Computed values

When LaRhSi (P213, No. 198) is calculated with DFT (r2SCAN), the N(E) within ~0.4 eV of EF is 0.414 states/eV per atom.
When a substitutional Ni impurity at the Co site in BaCoGa4 (Pmma, No. 51) (on 1 of 4 sublattice sites) is calculated with DFT (r2SCAN), the N(E) within ~0.4 eV of EF is 0.412 states/eV per atom.
When a neutral N interstitial in YNi4Zn8 (C2/m) (26-atom cell) is calculated with r²SCAN+rVV10, the N(E) within ~0.4 eV of EF is 0.411 states/eV per atom.
We ran HISS on a substitutional Pb impurity at the Ga site in MnGaGe (P4/nmm, No. 129) (on 1 of 8 sublattice sites) and found that its N(E) within ~0.4 eV of EF is 0.270 states/eV per atom, its spin polarization P close to the Fermi level is 1.63 % and its maximum atom-resolved spin moment is 4.359 μB.